{"formula": "the gas-phase reaction La(NEtMe)3 → LaH(NEtMe)2 + MeN=CHMe", "xc": "PBE0-D3(BJ)", "size of the imaginary frequency along the reaction coordinate at the transition state [cm⁻¹]": 145, "transition-state C-H bond length (bond being broken) [Å]": 2.331, "transition-state La-N bond length (bond being broken) [Å]": 2.583, "length of the incipient La-H bond at the first-order saddle point [Å]": 2.211}
{"formula": "gas-phase reaction SiHMe3 + NH3 → SiMe3(NH2) + H2", "xc": "PBE0-D3(BJ)", "size of the imaginary frequency along the reaction coordinate at the transition state [cm⁻¹]": 1110, "transition-state N-H bond length (bond being broken) [Å]": 1.156, "transition-state Si-H bond length (bond being broken) [Å]": 1.951, "d‡(H···H), forming bond [Å]": 1.214, "length of the incipient Si-N bond at the first-order saddle point [Å]": 1.907}
{"formula": "gas-phase reaction GaH2(nPr) → GaH + C3H8", "xc": "PBE0-D3(BJ)", "size of the imaginary frequency along the reaction coordinate at the transition state [cm⁻¹]": 878, "transition-state Ga-H bond length (bond being broken) [Å]": 1.562, "transition-state Ga-C bond length (bond being broken) [Å]": 2.387, "length of the incipient C-H bond at the first-order saddle point [Å]": 1.907}
{"formula": "gas-phase reaction ZnMe(NHEt) → ZnMe(NH2) + C2H4", "xc": "PBE0-D3(BJ)", "size of the imaginary frequency along the reaction coordinate at the transition state [cm⁻¹]": 1157, "transition-state C-H bond length (bond being broken) [Å]": 1.698, "transition-state N-C bond length (bond being broken) [Å]": 1.556, "length of the incipient N-H bond at the first-order saddle point [Å]": 1.156}
{"formula": "gas-phase reaction Ir(thd)(CO)2 + H2 → IrH(CO)2 + Hthd", "case": "thd: 2,2,6,6-tetramethyl-3,5-heptanedionato", "xc": "PBE0-D3(BJ)", "size of the imaginary frequency along the reaction coordinate at the transition state [cm⁻¹]": 250, "transition-state H-H bond length (bond being broken) [Å]": 0.852, "transition-state Ir-O bond length (bond being broken) [Å]": 2.760, "length of the incipient O-H bond at the first-order saddle point [Å]": 1.666, "length of the incipient Ir-H bond at the first-order saddle point [Å]": 1.796}
{"formula": "gas-phase reaction SiBr4 + HF → SiFBr3 + HBr", "xc": "PBE0-D3(BJ)", "size of the imaginary frequency along the reaction coordinate at the transition state [cm⁻¹]": 197, "transition-state F-H bond length (bond being broken) [Å]": 1.028, "transition-state Si-Br bond length (bond being broken) [Å]": 2.528, "length of the incipient Br-H bond at the first-order saddle point [Å]": 1.844, "length of the incipient Si-F bond at the first-order saddle point [Å]": 1.924}
{"formula": "gas-phase reaction BH2(vinyl) → BH + C2H4", "xc": "PBE0-D3(BJ)", "size of the imaginary frequency along the reaction coordinate at the transition state [cm⁻¹]": 1011, "transition-state B-H bond length (bond being broken) [Å]": 1.258, "transition-state B-C bond length (bond being broken) [Å]": 1.449, "length of the incipient C-H bond at the first-order saddle point [Å]": 1.822}
{"formula": "the gas-phase reaction Mg(NEt2)2 + NH3 → Mg(NH2)(NEt2) + HNEt2", "xc": "PBE0-D3(BJ)", "size of the imaginary frequency along the reaction coordinate at the transition state [cm⁻¹]": 1260, "transition-state N-H bond length (bond being broken) [Å]": 1.281, "transition-state Mg-N bond length (bond being broken) [Å]": 2.071, "length of the incipient N-H bond at the first-order saddle point [Å]": 1.355, "length of the incipient Mg-N bond at the first-order saddle point [Å]": 2.067}
{"formula": "gas-phase reaction Y(NEtMe)3 → YH(NEtMe)2 + MeN=CHMe", "xc": "PBE0-D3(BJ)", "size of the imaginary frequency along the reaction coordinate at the transition state [cm⁻¹]": 276, "transition-state C-H bond length (bond being broken) [Å]": 2.090, "transition-state Y-N bond length (bond being broken) [Å]": 2.375, "length of the incipient Y-H bond at the first-order saddle point [Å]": 2.089}
{"formula": "the gas-phase reaction GeH3(OMe) → GeH4 + HCHO", "xc": "PBE0-D3(BJ)", "remark": "a structure keeps a stray imaginary mode", "size of the imaginary frequency along the reaction coordinate at the transition state [cm⁻¹]": 804, "transition-state C-H bond length (bond being broken) [Å]": 1.329, "transition-state Ge-O bond length (bond being broken) [Å]": 2.202, "length of the incipient Ge-H bond at the first-order saddle point [Å]": 1.722}
{"formula": "gas-phase reaction Bi(NEtMe)3 → Bi(NHMe)(NEtMe)2 + C2H4", "xc": "PBE0-D3(BJ)", "size of the imaginary frequency along the reaction coordinate at the transition state [cm⁻¹]": 1143, "transition-state C-H bond length (bond being broken) [Å]": 1.681, "transition-state N-C bond length (bond being broken) [Å]": 1.538, "length of the incipient N-H bond at the first-order saddle point [Å]": 1.158}
{"formula": "gas-phase reaction AlH2(CH2CHCH2) → AlH + CH3CHCH2", "xc": "PBE0-D3(BJ)", "size of the transition state's single imaginary frequency [cm⁻¹]": 938, "breaking Al-C bond distance at the TS [Å]": 2.385, "breaking Al-H bond distance at the TS [Å]": 1.689, "transition-state C–H distance for the bond being formed [Å]": 1.488}
{"formula": "gas-phase reaction Rh(EtCp)(cod) + H2 → RhH(cod) + EtCpH", "case": "cod: 1,5-cyclooctadiene", "xc": "PBE0-D3(BJ)", "size of the imaginary frequency along the reaction coordinate at the transition state [cm⁻¹]": 1120, "transition-state H-H bond length (bond being broken) [Å]": 1.171, "transition-state Rh-C bond length (bond being broken) [Å]": 2.732, "length of the incipient C-H bond at the first-order saddle point [Å]": 1.431, "length of the incipient Rh-H bond at the first-order saddle point [Å]": 1.630}
{"formula": "the gas-phase reaction IrCp(C2H4)2 + NH3 → Ir(NH2)(C2H4)2 + CpH", "xc": "PBE0-D3(BJ)", "size of the imaginary frequency along the reaction coordinate at the transition state [cm⁻¹]": 782, "transition-state N-H bond length (bond being broken) [Å]": 1.491, "transition-state Ir-C bond length (bond being broken) [Å]": 3.135, "length of the incipient C-H bond at the first-order saddle point [Å]": 1.243, "length of the incipient Ir-N bond at the first-order saddle point [Å]": 2.039}
{"formula": "gas-phase reaction Al(acac)I2 → Al(CH3)I2 + CH3C(O)CHCO", "case": "acac: acetylacetonate", "xc": "PBE0-D3(BJ)", "remark": "a bond opens before this saddle, over an unknown barrier", "size of the transition state's single imaginary frequency [cm⁻¹]": 321, "length of the breaking C-C bond at the TS [Å]": 2.162, "breaking Al-O bond distance at the TS [Å]": 1.803, "transition-state Al–C distance for the bond being formed [Å]": 2.051}
{"formula": "gas-phase reaction SiMe3(NHSiMe3) + HF → SiMe2F(NHSiMe3) + CH4", "xc": "PBE0-D3(BJ)", "size of the imaginary frequency along the reaction coordinate at the transition state [cm⁻¹]": 832, "transition-state F-H bond length (bond being broken) [Å]": 1.233, "transition-state Si-C bond length (bond being broken) [Å]": 2.167, "length of the incipient C-H bond at the first-order saddle point [Å]": 1.293, "length of the incipient Si-F bond at the first-order saddle point [Å]": 2.092}
{"formula": "gas-phase reaction MoO2F2 + SiH4 → MoO2HF + SiH3F", "xc": "PBE0-D3(BJ)", "size of the imaginary frequency along the reaction coordinate at the transition state [cm⁻¹]": 240, "transition-state Si-H bond length (bond being broken) [Å]": 1.706, "transition-state Mo-F bond length (bond being broken) [Å]": 2.088, "length of the incipient Mo-H bond at the first-order saddle point [Å]": 1.833, "length of the incipient F-Si bond at the first-order saddle point [Å]": 1.852}
{"formula": "gas-phase reaction RuF3 + SiH4 → RuHF2 + SiH3F", "xc": "PBE0-D3(BJ)", "size of the imaginary frequency along the reaction coordinate at the transition state [cm⁻¹]": 265, "transition-state Si-H bond length (bond being broken) [Å]": 1.770, "transition-state Ru-F bond length (bond being broken) [Å]": 2.027, "length of the incipient Ru-H bond at the first-order saddle point [Å]": 1.703, "length of the incipient F-Si bond at the first-order saddle point [Å]": 1.827}
{"formula": "gas-phase reaction B(NEtMe)3 + H2O → B(NEtMe)2(OH) + HNEtMe", "xc": "PBE0-D3(BJ)", "size of the imaginary frequency along the reaction coordinate at the transition state [cm⁻¹]": 1218, "transition-state O-H bond length (bond being broken) [Å]": 1.177, "transition-state B-N bond length (bond being broken) [Å]": 1.604, "length of the incipient N-H bond at the first-order saddle point [Å]": 1.332, "length of the incipient B-O bond at the first-order saddle point [Å]": 1.749}
{"formula": "gas-phase reaction CoHF → Co + HF", "xc": "PBE0-D3(BJ)", "size of the imaginary frequency along the reaction coordinate at the transition state [cm⁻¹]": 1144, "transition-state Co-H bond length (bond being broken) [Å]": 1.582, "transition-state Co-F bond length (bond being broken) [Å]": 1.918, "length of the incipient F-H bond at the first-order saddle point [Å]": 1.331}
{"formula": "the gas-phase reaction Cd(OEt)2 → CdH(OEt) + MeCHO", "xc": "PBE0-D3(BJ)", "size of the imaginary frequency along the reaction coordinate at the transition state [cm⁻¹]": 692, "transition-state C-H bond length (bond being broken) [Å]": 1.497, "transition-state Cd-O bond length (bond being broken) [Å]": 2.254, "length of the incipient Cd-H bond at the first-order saddle point [Å]": 1.824}
{"formula": "gas-phase reaction MoCp(allyl)(CO)2 + NH3 → MoCp(NH2)(CO)2 + propene", "xc": "PBE0-D3(BJ)", "size of the imaginary frequency along the reaction coordinate at the transition state [cm⁻¹]": 865, "transition-state N-H bond length (bond being broken) [Å]": 1.447, "transition-state Mo-C bond length (bond being broken) [Å]": 3.684, "length of the incipient C-H bond at the first-order saddle point [Å]": 1.260, "length of the incipient Mo-N bond at the first-order saddle point [Å]": 2.149}
{"formula": "gas-phase reaction GeH3(NEtMe) → GeH4 + MeN=CHMe", "xc": "PBE0-D3(BJ)", "size of the imaginary frequency along the reaction coordinate at the transition state [cm⁻¹]": 939, "transition-state C-H bond length (bond being broken) [Å]": 2.015, "transition-state Ge-N bond length (bond being broken) [Å]": 1.962, "length of the incipient Ge-H bond at the first-order saddle point [Å]": 1.946}
{"formula": "gas-phase reaction CrCp2 + H2O → CrCp(OH) + CpH", "xc": "PBE0-D3(BJ)", "remark": "a ground state's spin is unsure", "size of the imaginary frequency along the reaction coordinate at the transition state [cm⁻¹]": 1268, "transition-state O-H bond length (bond being broken) [Å]": 1.294, "transition-state Cr-C bond length (bond being broken) [Å]": 2.892, "length of the incipient C-H bond at the first-order saddle point [Å]": 1.320, "length of the incipient Cr-O bond at the first-order saddle point [Å]": 1.954}
{"formula": "gas-phase reaction Hf(N(CH3)2)3Cp → Hf(CH3NCH2)(N(CH3)2)Cp + HN(CH3)2", "xc": "PBE0-D3(BJ)", "size of the transition state's single imaginary frequency [cm⁻¹]": 1366, "breaking C-H bond distance at the TS [Å]": 1.519, "breaking Hf-N bond distance at the TS [Å]": 2.231, "transition-state N–H distance for the bond being formed [Å]": 1.281}
{"formula": "gas-phase reaction BH2OH → BHO + H2", "xc": "PBE0-D3(BJ)", "size of the transition state's single imaginary frequency [cm⁻¹]": 1711, "breaking O-H bond distance at the TS [Å]": 1.365, "breaking B-H bond distance at the TS [Å]": 1.425, "d(H–H) at the saddle point for the bond being formed [Å]": 0.996}
{"formula": "gas-phase reaction Cr(Me-amd)3 + H2O → Cr(OH)(Me-amd)2 + HMe-amd", "case": "Me-amd: N,N'-dimethylacetamidinato", "xc": "PBE0-D3(BJ)", "size of the imaginary frequency along the reaction coordinate at the transition state [cm⁻¹]": 153, "transition-state O-H bond length (bond being broken) [Å]": 0.992, "transition-state Cr-N bond length (bond being broken) [Å]": 2.597, "length of the incipient N-H bond at the first-order saddle point [Å]": 1.724, "length of the incipient Cr-O bond at the first-order saddle point [Å]": 2.643}
{"formula": "gas-phase reaction As(nPr)3 → AsH(nPr)2 + propene", "xc": "PBE0-D3(BJ)", "size of the imaginary frequency along the reaction coordinate at the transition state [cm⁻¹]": 1045, "transition-state C-H bond length (bond being broken) [Å]": 1.372, "transition-state As-C bond length (bond being broken) [Å]": 2.634, "length of the incipient As-H bond at the first-order saddle point [Å]": 1.782}
{"formula": "gas-phase reaction SiH3(OH) → SiH2 + H2O", "xc": "PBE0-D3(BJ)", "size of the imaginary frequency along the reaction coordinate at the transition state [cm⁻¹]": 1535, "transition-state Si-H bond length (bond being broken) [Å]": 1.627, "transition-state Si-O bond length (bond being broken) [Å]": 1.900, "length of the incipient O-H bond at the first-order saddle point [Å]": 1.258}
{"formula": "gas-phase reaction Ge(iPr)4 → GeH(iPr)3 + propene", "xc": "PBE0-D3(BJ)", "size of the imaginary frequency along the reaction coordinate at the transition state [cm⁻¹]": 758, "transition-state C-H bond length (bond being broken) [Å]": 1.806, "transition-state Ge-C bond length (bond being broken) [Å]": 2.380, "length of the incipient Ge-H bond at the first-order saddle point [Å]": 1.789}
{"formula": "gas-phase reaction SiPh(OMe)3 + NH3 → SiPh(NH2)(OMe)2 + MeOH", "xc": "PBE0-D3(BJ)", "size of the imaginary frequency along the reaction coordinate at the transition state [cm⁻¹]": 1114, "transition-state N-H bond length (bond being broken) [Å]": 1.275, "transition-state Si-O bond length (bond being broken) [Å]": 1.949, "length of the incipient O-H bond at the first-order saddle point [Å]": 1.197, "length of the incipient Si-N bond at the first-order saddle point [Å]": 1.875}
{"formula": "gas-phase reaction Ta(NtBu)(NMe2)3 + H2O → Ta(NtBu)(NMe2)2(OH) + HNMe2", "xc": "PBE0-D3(BJ)", "size of the imaginary frequency along the reaction coordinate at the transition state [cm⁻¹]": 492, "transition-state O-H bond length (bond being broken) [Å]": 1.107, "transition-state Ta-N bond length (bond being broken) [Å]": 2.155, "length of the incipient N-H bond at the first-order saddle point [Å]": 1.420, "length of the incipient Ta-O bond at the first-order saddle point [Å]": 2.294}